* an O vacancy with added H near the interface of orthorhombic Hf0.5Zr0.5O2(100) on amorphous Al2O3, 0.7 Å into the amorphous Al2O3 from interface 1: r2SCAN meta-GGA (remark: one site in one model; a lower structure may be missing; the passivant doesn't stay bonded at the defect; its depth differs with its charge; not checked against measurements) binding energy (positive if bound) relative to a free H atom (Fermi level at the VBM of orthorhombic Hf0.5Zr0.5O2) 4.18 eV